Computed values

r2SCAN ΔSCF on HSE06 geometries predicts that a Si atom (bonded to 1 H at 1.71 Å and 4 Si at 2.35 to 2.54 Å; bonded to the added H; 3.6 Å into the Si from the interface) at interstitial H (charge -1; 3.0 Å into the Si from the interface) in a stack of SiO2/Si(111) (remark: atoms' shifts narrowly missed their lab check; one small model of the interface; the frozen core made Si's shifts 12% too large in test molecules) has a Si 2p CLS vs. the same atom with the defect absent of -0.49 eV.
PBEsol ΔSCF on r2SCAN geometries predicts that Pt in an interstitial position in diamond cubic Si (charge 0, atom: Si with 4 Si at 2.31 to 2.52 Å and 1 Pt at 2.40 Å, 2.4 Å from the defect) (remark: such values missed their lab check; one k-point can split like atoms by about 0.3 eV; the frozen core may make Si's shifts 10 to 20% too large) has an EB(Si 2p) − EB(Si 2p, perfect crystal) of 0.09 eV.
PBEsol ΔSCF on HSE06 geometries gives a Si atom (bonded to 4 C at 1.83 to 1.88 Å; 2.6 Å from the defect's centre; 5.1 Å into the 4H-SiC from the interface) at interstitial C (charge +1; spin moment 1 μB; 7.3 Å into the 4H-SiC from the interface) in a stack of SiO2 on 4H-SiC(11-20) (remark: atoms' shifts narrowly missed their lab check; one small model of the interface; the mean of any spin-split line; the frozen core made Si's shifts 12% too large in test molecules) a Si 2p CLS vs. the same atom with the defect absent of 0.35 eV.